compound, system, theory, effective coordination number (ECN) of O, average bond length of O [Å]
tetragonal (P42/nmc) HfO2 with Sc on 3.12% of the cation sites and V on 3.12% of the cation sites, "stress-free, one quasi-random Hf30ScVO64 cell", r2SCAN+rVV10, 3.2, 2.106
monoclinic (P21/c) ZrO2 with Ca on 3.12% of the cation sites and W on 3.12% of the cation sites, "stress-free, one quasi-random Zr30CaWO64 cell", r2SCAN+rVV10, 3.4, 2.135
antipolar orthorhombic Pbca HfO2 with cation fractions of 9.38% scandium and 9.38% vanadium, "fully relaxed Hf26Sc3V3O64 supercell, one special quasi-random structure", r2SCAN+rVV10, 3.3, 2.094